Within DFT (r2SCAN), NiGaGe (R-3m) is found to have an electrons per atom (filled shells, Ge 4s) of 1.4, a band centre from the Fermi level (filled shells, Ge 4s) of -8.94 eV, an electrons per atom (filled shells, Ge 4p) of 2.7 and a band centre from the Fermi level (filled shells, Ge 4p) of -4.03 eV.